crystal; space group; system; functional; result
Co2CuIn; P3m1; on the lattice of Co2CuAl; DFT (PBE); "resistivity times mean free path, ρλ (in the basal plane) 8.329 10⁻¹⁶ Ω m²; resistivity times mean free path, ρλ (along c) 11.41 10⁻¹⁶ Ω m²"
ordered Cd₀.₂₅Hg₀.₂₅Zn₀.₅S; #156; P3m1 atomic arrangement with 30% mixed pairs; SevenNet-l3i5 (machine-learned potential); bulk modulus 59 GPa
Mg₃Cd₃SeTe₅; #156; -; PBEsol+D3(BJ); mean electron effective mass 0.11 m_e
TiWO5; Amm2; +1.5% uniaxial strain along [001]; DFT (PBEsol); calculated band gap 0.0 eV